Ag2Al2TeS3 [C2], conduction electrons | HSE06 + spin-orbit coupling | thermoelectric power (TEP) at 600 K with doping of 1e+18 per cubic centimetre -395 μV K⁻¹ | thermoelectric power (TEP) at 600 K with doping of 1e+19 per cubic centimetre -206 μV K⁻¹ | thermoelectric power (TEP) at 600 K with doping of 1e+20 per cubic centimetre -68 μV K⁻¹
KLaSi(CN2)4 [P21212], hole transport | r2SCAN + spin-orbit coupling | thermoelectric power (TEP) at 600 K with doping of 1e+18 per cubic centimetre 746 μV K⁻¹ | thermoelectric power (TEP) at 600 K with doping of 1e+19 per cubic centimetre 548 μV K⁻¹ | thermoelectric power (TEP) at 600 K with doping of 1e+20 per cubic centimetre 350 μV K⁻¹ | thermoelectric power (TEP) at 600 K with doping of 1e+21 per cubic centimetre 151 μV K⁻¹
SrMoO4 (strontium molybdate(VI)) [Cmcm], conduction electrons | r2SCAN + spin-orbit coupling | thermoelectric power (TEP) at 600 K with doping of 1e+18 per cubic centimetre -647 μV K⁻¹ | thermoelectric power (TEP) at 600 K with doping of 1e+19 per cubic centimetre -449 μV K⁻¹ | thermoelectric power (TEP) at 600 K with doping of 1e+20 per cubic centimetre -255 μV K⁻¹ | thermoelectric power (TEP) at 600 K with doping of 1e+21 per cubic centimetre -93 μV K⁻¹
SrCaSn2Te4 [P2/m], hole transport | HSE06 + spin-orbit coupling | thermoelectric power (TEP) at 600 K with doping of 1e+18 per cubic centimetre 442 μV K⁻¹ | thermoelectric power (TEP) at 600 K with doping of 1e+19 per cubic centimetre 255 μV K⁻¹ | thermoelectric power (TEP) at 600 K with doping of 1e+20 per cubic centimetre 126 μV K⁻¹ | thermoelectric power (TEP) at 600 K with doping of 1e+21 per cubic centimetre 57 μV K⁻¹